formula  system  theory  remark  Ga 1s BE shift (initial state only) vs. mean Ga BE of the defect-free film [eV]  defect-induced initial-state shift in the Ga 1s binding energy of the same atom [eV]
melt-quenched amorphous InGaZnO$_{4}$ (quench rate 3 K/ps)  Ga atom (bonded to 5 O; 3.39 Å from the defect) at an O vacancy (charge +2; the missing O was bonded to 3 In; nearest metals In at 2.2 Å, In at 2.3 Å, In at 2.4 Å, Zn at 2.8 Å and Ga at 3.4 Å)  DFT-r2SCAN  not checked against measurements; a learned potential made the glass; includes a lasting rearrangement of the glass; without the cell's charged background, about 0.2 eV higher per unit of positive charge; with the core hole its sign may differ  0.34  0.11